1. AgAuTa₄ in P1: EAM (force field) (remark: doubtful: it relaxed to a cell whose proportions differ from the given one's by over 8%) mixing enthalpy with respect to C2/m Ta₂Au and C2/m Ta₂Ag -5.886 meV atom⁻¹